DFT results

monoclinic Bi2Lu3SbO6 (C2/m); WC (remark: doubtful); density of states within about 0.4 eV of the Fermi energy: 0.186 states/eV per atom
InGa3Bi4S4 (P1); rVV10; average volume per atom: 28.6 Å^3/atom
rhombohedral SbAsP6 (R3); r²SCAN; density: 3.600 g/cm³; average distance from each atom to its closest neighbor: 2.290 angstrom; lattice parameter a: 8.205 angstrom; c-axis lattice parameter: 9.079 angstrom; average distance between As and its 3 nearest neighbours: 2.389 angstrom; average distance between Sb and its 3 nearest neighbours: 2.592 angstrom
rhombohedral ordered In0.25Al0.75As0.25Sb0.75 (R3m); r²SCAN (remark: doubtful); κL,c(300 K): 8.440 W/(m K)
CsGdO2 (P63/mmc); TASK; net magnetization: 1.75 μ_B/atom
cubic Cu4PdSb (F-43m), at a pressure of 12 GPa; LDA; average volume per atom: 12.4 Å^3/atom
trigonal SnLi2N2 (P-3m1); PBEsol+U; static dielectric constant: 17.3
rhombohedral Ga4AlP2Bi3 (R3m); optB86b-vdW (remark: doubtful: it includes the strain energy of another functional's geometry); E_form: -0.05 eV per atom
monoclinic ordered Ba0.2Sr0.8Te (C2/m); MACE-MPA-0 (machine-learned potential); Hill shear modulus: 21.32 GPa; E_Hill: 52.76 GPa; maximum zone-centre vibrational frequency of the computational cell: 126.6 cm⁻¹; polycrystalline Poisson's ratio ν (Hill average): 0.237; longitudinal sound velocity vl (polycrystalline): 3.599 km/s; transverse sound velocity vt of the polycrystalline aggregate: 2.112 km/s
trigonal Zr3S2Se3Te (P3m1); LDA (VWN); density of states within about 0.2 eV of the Fermi energy: 0.202 states/eV per atom
cubic InAuTi (F-43m); GGA-PBEsol; E_form: -0.31 eV per atom
rhombohedral Ba3SiS4O (R3m); TASK; calculated direct band gap: 4.418 eV